{"formula": "monoclinic ZrO2", "sg": "P21/c", "case": "N on O's site next to N on O's site, charge -1, spin 1/2, on the O site with 4 Zr at a mean 2.21 Å and the O site with 4 Zr at a mean 2.21 Å, about Ci symmetry, nucleus: Zr with 5 O at 2.07 to 2.30 Å and 2 N at 2.12 to 2.26 Å, 2.12 Å from the atom with the most spin, mean of 2 alike", "xc": "r2SCAN on HSE06 geometries", "remark": "this charge is never the stable one; the sign means little, as η is near 1", "quadrupolar coupling constant of ⁹¹Zr [MHz]": 30.3}
{"formula": "HfZrO4", "sg": "Pc", "case": "Mg on Hf's site next to Ta on Hf's site, polar orthorhombic phase, Hf and Zr in alternate (001) planes, charge -2, spin 1/2, about C1 symmetry, nucleus: Zr with 7 O at 2.04 to 2.27 Å, 3.41 Å from the atom with the most spin", "xc": "DD-PBE0 on HSE06 geometries", "remark": "not checked against measurements", "quadrupolar coupling constant of ⁹¹Zr [MHz]": -20.0}